First-principles data

Within r2SCAN meta-GGA, OsCsF<sub>6</sub> (R-3m) (at the lattice parameters of FrOsF<sub>6</sub>) (remark: without LO-TO splitting) is found to have a top zone-centre optical mode of 672 cm-1.
Within r2SCAN+D3(BJ), BiYO<sub>2</sub>I<sub>2</sub> (P4mm) (+3% isotropic strain within the (001) plane) (remark: without LO-TO splitting) is found to have a top zone-centre optical mode of 451 cm-1.
Within DFT (PBEsol), Sn<sub>2</sub>CaSrO<sub>6</sub> (Pmc2<sub>1</sub>) (at the lattice parameters of SrCaPb<sub>2</sub>O<sub>6</sub>) (remark: without LO-TO splitting) is found to have a top zone-centre optical mode of 595 cm-1.
Within r2SCAN meta-GGA, ordered MgSe<sub>0.5</sub>Te<sub>0.5</sub> (P3m1) (remark: without LO-TO splitting) is found to have a top zone-centre optical mode of 296 cm-1.
Within DFT (PBEsol), NbScS<sub>4</sub> (P2/c) (remark: without LO-TO splitting) is found to have a top zone-centre optical mode of 395 cm-1.
ordered In<sub>0.8</sub>Al<sub>0.2</sub>N (R3m) (-4.5% [1-100] uniaxial strain, lateral dimensions fixed) was studied in r2SCAN meta-GGA (remark: without LO-TO splitting), where its top zone-centre optical mode equals 799 cm-1.
ordered Cd<sub>0.25</sub>Zn<sub>0.75</sub>O (P-4m2) was studied in DFT (PBEsol) (remark: without LO-TO splitting), where its top zone-centre optical mode equals 521 cm-1.
BaMgAg2 (R-3m) was studied in HSE06 hybrid DFT (remark: without LO-TO splitting), where its top zone-centre optical mode equals 219 cm-1.
V<sub>2</sub>TiCN<sub>2</sub> (P3m1) (at the lattice parameters of TiW<sub>2</sub>CN<sub>2</sub>) was studied in DFT (PBEsol) (remark: without LO-TO splitting), where its top zone-centre optical mode equals 567 cm-1.
Within DFT (PBEsol), LaAg<sub>2</sub>As<sub>2</sub> (P-3m1) (remark: without LO-TO splitting) is found to have a top zone-centre optical mode of 178 cm-1.
LiAuCaGe<sub>2</sub> (I-4m2) was studied in DFT (PBEsol) (remark: without LO-TO splitting), where its top zone-centre optical mode equals 369 cm-1.
CH5NO2 (Pc) (at 2 GPa) was studied in r2SCAN+D3(BJ) (remark: without LO-TO splitting), where its top zone-centre optical mode equals 3286 cm-1.